Task: estimate the HSE06 result for tantalum at the tin position (Ta_{Sn}) (site 1 of 2) in TiSn2PtSe8 (P3m1, no. 156) (1 out of 6) (remark: doubtful: it includes the strain energy of another functional's geometry).
Answer: substitution energy -1.24 eV

Task: estimate the rev-vdW-DF2 result for Cl substituting for Se (site 3 of 3) in ZrSn2Se6 (P-3m1) (1 in 24) (remark: doubtful: it includes the strain energy of another functional's geometry).
Answer: substitution energy -0.91 eV

Q: What does WC give for manganese at the silicon position (Mn_{Si}) in chalcopyrite-type ZnSiP2 (1 out of 10) (remark: doubtful: it includes the strain energy of another functional's geometry)?
A: The substitution energy is 1.68 eV.

Task: estimate the PBEsol result for cesium at the potassium position (Cs_{K}) in KNaC2 (Pnma, no. 62) (1 out of 8).
Answer: substitution energy 0.27 eV

Task: estimate the PBEsol result for lead at the indium position (Pb_{In}) (next to 4 P) in In2Ga2P3As (Cm, no. 8) (1 out of 8).
Answer: substitution energy 1.48 eV

Q: What does optB86b-vdW give for Mo substituting for Co in B20 CoSi (P213) (1 in 16) (remark: doubtful: it includes the strain energy of another functional's geometry)?
A: The substitution energy is 1.86 eV.

Q: What does r2SCAN give for Nb substituting for Zr in ScZrBi (I4/mmm) (1 in 10)?
A: The substitution energy is 0.47 eV.

Task: estimate the MACE-MPA-0+D3(BJ) (machine-learned potential) result for Sn substituting for Ga (4-fold site) in Ga2Al4N3P3 (P3m1) (1 in 8).
Answer: substitution energy 1.37 eV